## Bi2InSr (P4/mmm), neutral oxygen in an interstitial position (O_i), 32-atom supercell, referenced to the pure elements
DFT-r2SCAN results
ΔEf: -2.25 eV

## In4ScY2La (R-3m), neutral indium-on-yttrium antisite (In_Y), 32-atom supercell, referenced to the pure elements
DFT-r2SCAN results
ΔEf: 0.48 eV

## In3Ga4AlSb8 (Cm), neutral Al-on-Sb antisite (site 7 of 8), 48-atom cell, from the pure elements
MACE-MPA-0 (machine-learned potential) results
ΔEf: 1.23 eV

## HfIr2In (I4/mmm), neutral Ir-on-Hf antisite, 32-atom cell, from the pure elements
DFT-PBEsol results
ΔEf: 3.14 eV

## Ni7Pt2FeMn2 (Cmmm), neutral vacancy on the manganese sublattice (V_Mn), 24-atom supercell, referenced to the pure elements
PET-OMat-S (machine-learned potential) results
ΔEf: 2.08 eV

## ordered Ba0.5Sr0.5Al2 (F-43m), neutral vacancy on the aluminum sublattice (V_Al), 24-atom supercell, referenced to the pure elements
vdW-DF2 results
ΔEf: 0.70 eV

## vanadium digermanide (I4/mmm), neutral vacancy on the vanadium sublattice (v_V), V-rich limit, 27-atom supercell
DFT-HSE06 results
remark: doubtful: it includes the strain energy of another functional's geometry
ΔEf: 3.18 eV

## Al4Pt2Co (R-3m), neutral vacancy on the platinum sublattice (V_Pt), 28-atom supercell, referenced to the pure elements
DFT-HSE06 results
remark: doubtful: it includes the strain energy of another functional's geometry
ΔEf: 3.98 eV

## AlPtMg (Pnma), neutral vacancy on the platinum sublattice (V_Pt), 24-atom supercell, referenced to the pure elements
DFT-PBEsol results
ΔEf: 2.93 eV

## Rb2TeO4 (I4/mmm), neutral Ar interstitial, 35-atom cell, from the pure elements
DFT-r2SCAN results
ΔEf: 3.32 eV

## Al3MnV12 (Pmmm), neutral vacancy on the vanadium sublattice (v_V) (site 1 of 5), 32-atom supercell, referenced to the pure elements
DFT-PBEsol results
ΔEf: 3.26 eV

## InAuNi2 (P4/mmm), neutral indium-on-gold antisite (In_Au), 32-atom supercell, referenced to the pure elements
WC results
remark: doubtful: it includes the strain energy of another functional's geometry
ΔEf: 0.17 eV

## VZrI6 (P-31m), neutral vacancy on the iodine sublattice (v_I), 24-atom supercell, referenced to the pure elements
SevenNet-0+D3(BJ) (machine-learned potential) results
remark: not the ground state
ΔEf: 2.15 eV

## AlVTi5C3 (R3m), neutral aluminum-on-vanadium antisite (Al_V), 40-atom supercell, referenced to the pure elements
DFT-PBEsol results
ΔEf: -1.94 eV

## SnPt5 (Cmmm), neutral vacancy on the platinum sublattice (V_Pt) (site 1 of 3), Sn-rich limit, 36-atom supercell
DFT-HSE06 results
remark: doubtful: it includes the strain energy of another functional's geometry
ΔEf: -0.18 eV

## AlScMgO4 (Imma), neutral vacancy on the scandium sublattice (V_Sc), 28-atom supercell, referenced to the pure elements
vdW-DF-cx results
remark: doubtful: it includes the strain energy of another functional's geometry
ΔEf: 13.34 eV

## IrFeB (Fdd2), neutral vacancy on the boron sublattice (V_B), 24-atom supercell, referenced to the pure elements
DFT-r2SCAN results
ΔEf: 1.51 eV

## B2 PdCa, neutral vacancy on the palladium sublattice (V_Pd), Ca-rich limit, 32-atom supercell
DFT-HSE06 results
remark: doubtful: it includes the strain energy of another functional's geometry
ΔEf: -0.25 eV

## Ga5InAs5Sb (Pm), neutral vacancy on the gallium sublattice (V_Ga) (site 5 of 5), 24-atom supercell, referenced to the pure elements
DFT (LDA) results
remark: doubtful: it includes the strain energy of another functional's geometry
ΔEf: 2.32 eV

## GaInScN3 (C2/m), neutral hydrogen in an interstitial position (H_i), 24-atom supercell, referenced to the pure elements
DFT-HSE06 results
remark: doubtful: it includes the strain energy of another functional's geometry
ΔEf: 2.21 eV

## CdZn7O8 (P3m1), neutral Zn vacancy (site 6 of 7), 64-atom cell, from the pure elements
PBEsol+D3 results
remark: doubtful: it includes the strain energy of another functional's geometry
ΔEf: 6.10 eV

## Mo5Nb3CN7 (Pm), neutral carbon-on-nitrogen antisite (C_N) (site 3 of 7), 32-atom supercell, referenced to the pure elements
r2SCAN+D3(BJ)-ATM results
remark: doubtful: it includes the strain energy of another functional's geometry
ΔEf: 1.00 eV

## Ga3In4As2Sb5 (P1), neutral vacancy on the arsenic sublattice (V_As) (next to 4 Ga and 2 In), 28-atom supercell, referenced to the pure elements
DFT (LDA) results
remark: doubtful: it includes the strain energy of another functional's geometry
ΔEf: 0.67 eV

## AlCuV2 (P4/mmm), neutral copper-on-vanadium antisite (Cu_V), 32-atom supercell, referenced to the pure elements
DFT-PBEsol results
ΔEf: 0.62 eV

## ordered Ta0.6Nb0.4N (P-6m2), neutral vacancy on the nitrogen sublattice (V_N) (next to 6 Nb), 40-atom supercell, referenced to the pure elements
DFT-PBEsol results
ΔEf: 4.79 eV

## Al3GaP3As (Cm), neutral copper in an interstitial position (Cu_i), 32-atom supercell, referenced to the pure elements
DFT-r2SCAN results
ΔEf: 2.18 eV

## Y2SiMoO8 (C2), neutral molybdenum interstitial (Mo_i), 24-atom supercell, referenced to the pure elements
DFT-r2SCAN results
remark: doubtful
ΔEf: 3.14 eV

## In5AgNi2Pd2 (P3m1), neutral vacancy on the indium sublattice (V_In) (site 4 of 5), 30-atom supercell, referenced to the pure elements
DFT-PBEsol results
ΔEf: 2.17 eV

## ZnRb2Ge (Cmcm), neutral rubidium interstitial (Rb_i), 32-atom supercell, referenced to the pure elements
N12 results
remark: doubtful: it includes the strain energy of another functional's geometry
ΔEf: 2.00 eV

## Al5GaInP7 (R3m), neutral aluminum-on-phosphorus antisite (Al_P) (site 5 of 7), 42-atom supercell, referenced to the pure elements
DFT (LDA) results
remark: doubtful: it includes the strain energy of another functional's geometry
ΔEf: 3.85 eV

## YLa2Mg (C2/m), neutral vacancy on the yttrium sublattice (V_Y), 32-atom supercell, referenced to the pure elements
DFT-r2SCAN results
ΔEf: 1.65 eV

## Al2GaInSb4 (Amm2), neutral copper in an interstitial position (Cu_i), 32-atom supercell, referenced to the pure elements
DFT-HSE06 results
remark: doubtful: it includes the strain energy of another functional's geometry
ΔEf: 1.63 eV